Computed values

Compound, Symmetry, Case, Method, Remark, Result
BaIn2GeN4, I-42m, -, r²SCAN+rVV10, -, mean atomic volume 15.2 Å^3/atom
MgHfZr4N6, C2/m, (20-1) surface, r2SCAN meta-GGA, -, γ_surf 1.54 J m⁻²
HfSn2O6, No. 136, -, "the study of doping limits (r²SCAN, against HSE06's band edges)", -, p-type dopability limit above the valence band edge 0.59 eV; CBM energy minus n-type Fermi-level pinning energy -0.56 eV
ordered Ta2Se0.5S0.5 (001) surface, No. 129, -, r²SCAN+D4, -, γ_surf 0.20 J m⁻²
TlBH4 (210) surface, No. 216, -, r²SCAN+rVV10, about 0.3 eV more on a face of like energy, EA (semi-local DFT) 2.09 eV; depth of the valence band maximum below the vacuum level in semilocal DFT 6.28 eV
Nb31CrGe15B, No. 8, -, r2SCAN meta-GGA, -, formation energy from the elements -0.48 eV per atom
Be5TiN4, R3m, -, HSE06 hybrid DFT, -, theoretical E_gap 1.85 eV
Ir3Sb2Te9, No. 63, -, r2SCAN meta-GGA, -, mean atomic volume 30.3 Å^3/atom
Nd6GeV5O24, No. 44, -, r2SCAN meta-GGA, -, crystal density 4.99 g/cm^3; energy relative to competing phases 41 meV per atom
Sm4IrTl, No. 216, -, r2SCAN meta-GGA, -, modulus of rigidity (G) 27 GPa; modulus of elasticity 72 GPa
Rb2BaPt2(CN)8, No. 123, -, HSE06 hybrid DFT, -, theoretical direct band gap 3.15 eV; theoretical electronic band gap Eg with SOC included 2.96 eV; crystal density 3.41 g/cm^3; energy relative to competing phases 39 meV per atom
Pt5CuGe3, No. 119, -, r2SCAN meta-GGA, -, formation energy from the elements -0.34 eV per atom